DFT results

Crystal & Symmetry & Theory & Result \\
\hline
PaK3Te8 & I-42m, no. 121 & r²SCAN+rVV10 & DOS-weighted average of E − E_VBM over occupied Te 5s states -10.79 eV; occupation n_5p per Te atom 4.3; DOS-weighted average of E − E_VBM over occupied Te 5p states -2.30 eV \\
CmVS3 & Pnma, no. 62 & DFT-r2SCAN & DOS-weighted average of E − E_VBM over occupied S 3p states -3.33 eV \\